Calculated properties

Nb6Cu7 (R-3m) / PET-OMat-S (machine-learned potential) / compression modulus: 158 GPa
C24H15BiF6O8S8 (P-1) / r²SCAN+D3(BJ) / compression modulus: 23 GPa
CBr2OS (P21/c), on the lattice of CCl2OS / rVV10 / compression modulus: 26 GPa
Fe4CuAl5 (P4/mmm) / EAM (force field) / compression modulus: 72 GPa